| Crystal | Space group | System | Method | Remark | Result |
|---|---|---|---|---|---|
| pristine aluminum (111) substrate | - | reacted N2O (split into N2 (with no bond to the surface) and O (on Al)), at a coverage of 0.91/nm² | r2SCAN on r2SCAN+rVV10 geometries | other products may be lower | surface work function in the presence of the adsorbate 4.05 eV |
| gaseous ReI5 | - | name: rhenium pentaiodide | binary-encounter-Bethe (BEB) theory on G0W0 levels//ωB97X-D3(BJ) | not checked against measurements | total electron ionization cross section at 70 eV 34.0 Å²; total electron ionization cross section at 100 eV 31.0 Å²; total electron ionization cross section at 200 eV 22.4 Å²; total electron ionization cross section at 500 eV 12.3 Å²; total electron ionization cross section at 1000 eV 7.25 Å² |
| aniline adsorbed on bare 4H-SiC(11-20) | - | coverage 0.93 per nm², intact | r2SCAN+rVV10 | - | net Bader charge of the adsorbate -1.42 e; vacuum level shift ΔE_vac due to adsorption -1.16 eV |
| zinc-blende gallium(III) arsenide | F-43m | zinc–vacancy complex (Zn_{Ga}–V_{Ga}), in the lowest-energy configuration along its migration path | HSE06 | the pair may not be bound; a rival form or path lies close; the same calculation in r2SCAN missed its lab check | lowest eigenvalue of the elastic dipole tensor in charge state -4, with the Fermi level at the VBM (positive for lattice expansion) -5.4 eV; second-largest principal value of the elastic dipole tensor Pij at q = -4 with the Fermi level at the valence band edge (positive sign for expansion) -4.8 eV; highest principal component of the elastic dipole tensor, P_max (charge state -4, Fermi level at the valence band maximum, positive for expansion of the host) -4.6 eV |
| decomposition of SiH3CH3* to SiH2CH3* + H* over Ni/Si-terminated NiSi(111) in the presence of coadsorbed CH3 (5.2 nm⁻²) | - | surface cell area 1.16 nm² | harmonic transition-state theory on RPBE//rev-vdW-DF2 | DFT didn't follow the whole path | 300 °C reverse rate constant per site at unit coverages, log10(k/s⁻¹) 8.4 |
| all-amorphous Al2O3-on-SiO2 stack | - | O vacancy with added 2 H (charge +4; 2.4 Å into the amorphous Al2O3 from the interface; nearest its centre are H at 0.7 Å, O at 1.1 Å and Al at 2.0 Å) in a stack | PBEsol on HSE06 geometries | atoms' shifts narrowly missed their lab check; one small model of the interface; includes a wider rearrangement of the stack; an unsure alignment; atoms move off their sites; the passivant doesn't stay bonded at the defect | defect-induced O 1s core-level binding-energy shift without final-state effects, for an individual atom 1.1 Å from the defect centre 3.12 eV; defect-induced Al 2p core-level binding-energy shift without final-state effects, for an individual atom 2.0 Å from the defect centre 2.21 eV; defect-induced O 1s core-level binding-energy shift without final-state effects, for an individual atom 2.2 Å from the defect centre 1.15 eV; defect-induced O 1s core-level binding-energy shift without final-state effects, for an individual atom 2.8 Å from the defect centre 0.69 eV; defect-induced initial-state O 1s binding-energy shift for one atom 2.9 Å from the defect center (lower-valued of 2 site types at that distance) 1.33 eV; change in O 1s binding energy on introducing the defect (initial-state model, single atom, higher in value of 2 kinds of site 2.9 Å from the defect centre) 1.81 eV |
| β-trisilicon tetranitride | - | carbon–germanium complex (C_{Si}–Ge_{Si}), total magnetic moment 1 μB for q = -1 and 0 μB for q = -2 | r2SCAN | from an extrapolated curve; such barriers missed their lab check, and real ones can be far lower | Eb,p (classical, CC diagram, q = -2 before capture) 0.76 eV |
| stack of MoSe2, WSe2 and WSe2 (bottom to top) in AbA BcB CaC stacking | - | stacking listed bottom to top, anions in uppercase, layers strained to a common in-plane lattice constant | rev-vdW-DF2 | not checked against measurements; sensitive to the choice of valence shells | interlayer E_bind (per interface) 22.39 meV/Å^2 |
| diffusion of F within the plane of the Σ3 (111)/[1-10] symmetric tilt GB of FCC Rh | - | - | r2SCAN | this method missed its lab check | substitutional fluorine energy relative to the most stable fluorine state there 0.00 eV; energy of the F–vacancy pair on the Rh lattice sites above the F ground-state configuration there 0.54 eV; ΔE(F_i) relative to the most stable F state there 1.47 eV |
| CCCH2CC(O)O on the (100) surface of iridium | - | - | rev-vdW-DF2 | - | net Bader charge of the adsorbate -1.12 e; work function change upon adsorption at one adsorbate per 1.19 nm² 0.06 eV; highest unscaled harmonic adsorbate frequency ω_max 2994 1/cm |
| clean (001) surface of germanium with 2×1 periodicity | - | reaction Si2Cl6(g) → Si2Cl5* + Cl* (dissociative adsorption; the two halves go to facing atoms of two dimer rows) at whichever two nearby dimer atoms give the lowest path (bare Ge and bare Ge), 2.56 nm² surface cell | transition-state theory on RPBE//r2SCAN+rVV10 | r2SCAN+rVV10 missed its lab check on barriers | base-10 logarithm of the per-site rate (s⁻¹, per free site) of barrier crossing from the gas at 1 Torr and 300 °C -8.3; base-10 logarithm of the per-site rate (s⁻¹, per free site) of barrier crossing from the gas at 1 Torr and 400 °C -7.0; base-10 logarithm of the per-site rate (s⁻¹, per free site) of barrier crossing from the gas at 1 Torr and 500 °C -6.1 |
| Rh in place of one Si atom in the top plane of the Si-terminated TaSi2(10-12) surface | - | Rh relaxes off the site | rev-vdW-DF2 | - | vertical position of Rh above the clean surface's outermost atoms 0.10 Å; displacement Δr of Rh from its nominal lattice site 1.36 Å; minimum Rh–Si interatomic distance 2.29 Å; minimum Rh–Ta interatomic distance 2.62 Å; q_Bader(Rh) -1.05 e; maximum host-atom displacement 0.34 Å |
| amorphous In-Zn oxide (In:Zn = 1:5) | - | O atom (bonded to 1 In and 3 Zn at 1.88 to 2.30 Å), defect-free, quenched sample 3 | LAK on r2SCAN geometries | such values missed their lab check; a learned potential made the glass | ¹⁷O QCC (C_Q) 2.87 MHz |
| an N dangling bond (backed by two Si) with added F near the interface of Si3N4 on the polar faces of GaN | - | 2.5 Å into the amorphous Si3N4 from interface 2, the N face, (000-1), of GaN against Si3N4 | HSE06 | one site in one model; the passivant doesn't stay bonded at the defect; the defect moves or rebonds away from this site; this method missed its lab check | Fermi-contact term A_iso for N-14, atom of highest spin density, q = +1 25.4 MHz |
| m-zirconium oxide | - | yttrium–hydrogen complex (Y_{Zr}–H_{i}), charge -1, spin 1/2, about C1 symmetry, nucleus: Y with 7 O at 2.16 to 2.36 Å, part of the defect, 4.25 Å from the atom with the most spin | HSE06 | this charge is never the stable one | spin density integrated over the atom's Voronoi cell 0.000 electrons |
| HfCpCl2 adsorbed on Hf/N-terminated HfN(100) | - | - | optB88-vdW//rev-vdW-DF2 | the same calculation in rev-vdW-DF2 missed its lab check | formation energy referenced to solid Hf and gas-phase CH4, HCl and H2 -0.91 eV |
| a-In–Ga–Zn–O with cation ratio In:Ga:Zn = 2:3:1 | - | O atom (bonded to 1 In, 1 Ga and 2 Zn; 3.37 Å from the defect) at an O vacancy holding one H (charge +1; as H on metal; the missing O was bonded to 1 In, 1 Ga and 1 Zn; nearest metals In at 1.7 Å, Zn at 2.1 Å, Ga at 2.4 Å, In at 3.2 Å and In at 3.4 Å) | r2SCAN | not checked against measurements; a learned potential made the glass; includes a lasting rearrangement of the glass; without the cell's charged background, about 0.2 eV higher per unit of positive charge; with the core hole its sign may differ | O 1s XPS binding energy shift (initial-state approximation) referenced to the mean of all O sites in the defect-free film -0.14 eV; O 1s BE shift (initial state only, same atom, defective minus pristine) -0.03 eV |
| hydroxylated monoclinic HfO2(-111), with 2.3 terminal OH, 2.3 bridging OH and 2.3 H2O per nm² | - | C atom (in C8H24N4Ta; bonded to 3 H and N; one of 8 alike) of the adsorbed product of the step O-H* + Ta(NMe2)5 → O-Ta(NMe2)4* + HNMe2, coverage 0.76 per nm² | HSE06 ΔSCF on r2SCAN+rVV10 geometries | not checked against measurements; the product may have lower forms | shift of the C 1s binding energy relative to C bonded to 3 H and N in gaseous Ta(NMe2)5 -0.63 eV |
| hydroxylated low-quartz SiO2(0001) with 9.7 geminal Si-OH per nm² | - | etch step (*O)2Si(OH)2 + HF(g) + NH3(g) → (*O)SiF(OH)2 + *OH + NH3(g) (HF breaking the Si-O back bond, with NH3 as the proton's relay), 1.44 nm² surface cell | RPBE//r2SCAN+rVV10 | not checked against measurements; a proton is already shared or passed in the adsorbed state | total co-adsorption energy of the two molecules in the initial state, negative for binding -0.72 eV |
| beta-Ga2O3 | C2/m | Mo on Ga's site, on the Ga site with 4 O neighbours at a mean 1.84 Å, net spin 0 μB at charge +3 and 1 μB at charge +2, in a metastable form at charge +2 | r2SCAN | the host also self-traps holes; such barriers missed their lab check, and real ones can be far lower | Eb,p (classical, CC diagram, q = +2 before capture) 0.00 eV; Marcus activation energy for hole capture by the defect in charge state +2 0.00 eV |
| the reaction Ru(EtCp)(dmpd)* + O* → Ru(CH3C(CH2)CHC(CH2)CH2)(EtCp)* + OH* on Ru(10-15) | - | dmpd: 2,4-dimethylpentadienyl | harmonic transition-state theory on r2SCAN+rVV10//rev-vdW-DF2 | the same calculation in rev-vdW-DF2 missed its lab check on barriers; the barrier may be far too high, as the path may not begin at the reactant's lowest pose | log10 of the forward rate constant in s⁻¹ at 200 °C, per site at unit coverages -4.8; log10 of the forward rate constant in s⁻¹ at 300 °C, per site at unit coverages -2.0; log10 of the forward rate constant in s⁻¹ at 400 °C, per site at unit coverages 0.1 |
| gaseous Mo(PH3) | - | name: (phosphine)molybdenum | PBE0-D3(BJ)//ωB97X-D3(BJ) | not checked against measurements | vertical detachment energy of the anion (weakly bound fragments) 0.45 eV |
| a-In-Ga-O (cation ratio In:Ga = 2:1) | - | O atom (bonded to 3 In at 2.03 to 2.11 Å), defect-free quenched configuration #4 | r2SCAN with semicore states | such values missed their lab check; a learned potential made the glass | ¹⁷O QCC (C_Q) 4.47 MHz |
| dizinc stannate | P4122 | zinc-site barium (Ba_{Zn}), 4c site, 4-fold coordinated by oxygen, average site–O distance 1.99 Å | DD-RSH-CAM | - | most positive thermodynamically stable charge state 2 e; lowest charge state that is stable 0.00 e |
| homogeneous gas reaction IrH(CO)4 + O → Ir(CO)4 + OH (abstraction by O) | - | - | r2SCAN-D4//ωB97X-D3(BJ) | the same calculation in ωB97M-V missed its lab check on transition metals' reaction enthalpies; strong spin-orbit coupling is left out | heat of reaction ΔH at 298 K -141.9 kJ mol⁻¹ |
| a-In-Zn-O (cation ratio In:Zn = 1:2) | - | O atom (bonded to 2 In and 2 Zn; 3.90 Å from the defect) at interstitial H (charge -1; as a hydroxyl; nearest metals Zn at 2.3 Å, Zn at 2.5 Å, In at 2.6 Å, In at 2.6 Å and In at 2.8 Å) | r2SCAN | such values missed their lab check; a learned potential made the glass; it may ionize in a larger cell; metals trap two of the electrons, and in HSE06 such forms are almost never as stable as charge +1; includes a lasting rearrangement of the glass | ¹⁷O QCC (C_Q) 2.62 MHz; asymmetry parameter η of the electric field gradient tensor 0.49 |
| zinc-blende gallium(III) phosphide | - | gallium-site mercury (Hg_{Ga}), charge 0, spin 1/2, about Cs symmetry, nucleus: Ga with 4 P at 2.33 to 2.37 Å, 2.33 Å from the atom with the most spin | HSE06 | probably depends on the cell's size; sensitive to the k-mesh | spin density integrated over the atom's Voronoi cell 0.000 electrons; atomic s spin population ρs (PAW sphere) -0.002 electrons; p-projected spin magnetization within the atom's PAW sphere -0.003 electrons; d-orbital spin population in the atom's PAW sphere 0.006 electrons |
| decomposition of chemisorbed or physisorbed Ru(C2H5)Cl3 to surface-bound Ru(C2H4)Cl3 and H on Al/Ru-terminated RuAl(110) | - | - | rev-vdW-DF2 | this method puts whole depositions too far uphill | reaction energy relative to isolated adsorbed species, without coadsorbate interactions -0.26 eV |
| pre-reaction complex of the gas-phase protolysis W(NH2)Cl4 + NH3 → W(NH2)2Cl3 + HCl | - | doublet spin state | r2SCAN-D4//ωB97X-D3(BJ) | not checked against measurements; strong spin-orbit coupling is left out | enthalpy change from the free reactants at 298 K -99.9 kJ mol⁻¹ |
| the gas-phase protolysis TaH3Cp2 + CH3OH → TaH2(CH3O)Cp2 + H2 | - | - | ωB97X-D3(BJ) | - | entropy of activation at 298 K and 1 bar (singlet pathway, from separated reactants) -165.8 J/(mol K); ΔE_ZPE (singlet TS minus separated reactants) -3.7 kJ mol⁻¹ |
| rock-salt magnesia | - | Fe_{i} migration, path: the lowest for long-range travel, charge 0 | PBEsol | a rival form or path lies close; the supercell may bias an open shell's anisotropy; not checked against measurements | dE_m/dε for in-plane biaxial strain, (001) plane (ε > 0 in tension, min. over orientations) -3 meV/%; maximum ∂Em/∂ε_biax over orientations, (001) plane, tensile strain positive 31 meV/%; lowest (signed) strain coefficient of the migration energy among orientations, under uniaxial tension along [110] -17 meV/%; max. dE_m/dε over orientations (uniaxial stress ∥ [110], tensile ε > 0) 15 meV/% |
| Mg+W co-substituted AlN in the zinc blende structure (cation site fractions: Mg 25%, W 8.33%) | - | fully relaxed, single Al32Mg12W4N48 SQS | PBEsol | not checked against measurements | total energy relative to the wurtzite structure 0.1 meV per formula unit |